A carbon–silicon divacancy (VC–VSi) in 3C-carborundum (F-43m, No. 216) (3C polytype, charge 0, spin 1, about C3v symmetry, nucleus: C with 3 Si at 1.83 Å, with the most spin, mean of 3 alike) was studied in r²SCAN on HSE06 geometries (remark: in a test radical the isotropic part was over 25% off the all-electron value), where its ¹³C Fermi contact term a equals 86.2 MHz and its dipolar ¹³C hyperfine coupling constant T (A∥ = a_iso + 2T) equals 23.5 MHz.